compound	space group	case	functional	remark	result
monoclinic CCl3F3Ge	C2/m	in the unit cell of CCl3F3Si	HSE06+D3(BJ)	-	calculated band gap 6.22 eV
cubic Ba2UCoS6	Fm-3m	-	DFT (PBEsol)	-	c44 30.31 GPa; maximum local spin moment 0.612 μB; Poisson's ratio (Voigt–Reuss–Hill average) 0.357; polycrystalline P-wave velocity 4.489 km s⁻¹; polycrystalline transverse sound velocity 2.116 km s⁻¹; Debye temperature from elastic constants 253.7 K
tetragonal In2ZnSnSe4	I-42m	-	AM05	-	E_f -0.39 eV atom⁻¹
CsLiZrF6	P312	-3% biaxial strain in the (0001) plane	HSE06 hybrid DFT	-	cell volume per atom 18.3 Å³ per atom
Ba2Bi2O5	Ima2	-	DFT (PBEsol)	-	calculated direct band gap 0.993 eV
Mg3Hg2SeTe4	R3m	+2% biaxial strain in the (0001) plane	r2SCAN meta-GGA	-	conduction-band effective mass 0.08 mₑ
tetragonal MnCoZn2	I4/mmm	-	r2SCAN meta-GGA	-	cell volume per atom 12.8 Å³ per atom
hexagonal Mo4GaSiC2	P-6m2	-	r2SCAN meta-GGA	-	E_f -0.15 eV atom⁻¹
orthorhombic FeAg3F7	Cmmm	-	AM05	-	net magnetic moment μ 0.37 μB per atom
Al7NP3As3	R3m	-	r2SCAN meta-GGA	-	cell volume per atom 19.9 Å³ per atom
tetragonal Na2SiMoN4	I-4	(001) biaxial strain, ε = +1.5%	DFT (PBEsol)	-	conduction-band effective mass 2.08 mₑ
monoclinic Al6NP3As2	Pm	-	MS0	-	conduction-band effective mass 0.23 mₑ
monoclinic ScInTa2O8	P2	-	SevenNet-l3i5 (machine-learned potential)	without LO-TO splitting	maximum zone-center phonon frequency (no LO-TO splitting) 785 cm⁻¹
β-lead(II) oxide	Pbcm	uniaxially strained by +1.6% along [001]	HSE06+D3	-	d_max from Pb to its first coordination shell 2.491 Å; average transverse strain -0.559 %
monoclinic Pt2ZnSi2	C2/m	-	vdW-DF2	-	Debye temperature from elastic constants 261.6 K
C15H10O2	P-1	at 4.5 GPa	non-SCC DFTB+LJ (tight binding)	doubtful	hole conductivity effective mass (directional harmonic mean) 5.554 mₑ
Sc6BC	P2/m	-	r2SCAN meta-GGA	-	unit-cell edge length a 6.073 Å; b lattice parameter 3.253 Å; lattice parameter c 8.468 Å; mass density 2.941 g/cc; nearest-neighbor distance averaged over all atoms 2.534 Å; β (conventional cell) 99.05 degrees
monoclinic Pb3Sn2CdTe6	C2/m	0.5 GPa	HSE06 hybrid DFT	-	cell volume per atom 32.2 Å³ per atom
trigonal BaSr2Ti3O9	P-3m1	uniaxially strained by +1.6% along [11-20]	DFT (PBEsol)	-	calculated band gap 1.73 eV
tetragonal CaLiGa3	I-4m2	uniaxially strained by -3% along [100]	r2SCAN meta-GGA	-	cell volume per atom 19.1 Å³ per atom
orthorhombic HfRuGe	Pnma	+1% biaxial strain in (100), no Poisson relaxation	HSE06 hybrid DFT	-	calculated band gap 0.00 eV
orthorhombic germanium monoxide	Cmce	-	r2SCAN meta-GGA	-	mass density 4.781 g/cc; nearest-neighbor distance averaged over all atoms 1.930 Å; unit-cell edge length a 4.482 Å; b lattice parameter 4.802 Å; lattice parameter c 11.44 Å; mean bond length between the Ge site and its 4 nearest neighbours 2.152 Å
rhombohedral SrLi2Au2Al2	R-3m	in the unit cell of SrMg2Au2Al2	r2SCAN meta-GGA	-	c33 26.26 GPa; c44 5.89 GPa; Poisson's ratio (Voigt–Reuss–Hill average) 0.351; polycrystalline P-wave velocity 2.853 km s⁻¹; polycrystalline transverse sound velocity 1.368 km s⁻¹; Debye temperature from elastic constants 162.3 K
monoclinic Cd2Al3GaTe8	C2	-	LAK	doubtful: it includes the strain energy of another functional's geometry	E_f -0.53 eV atom⁻¹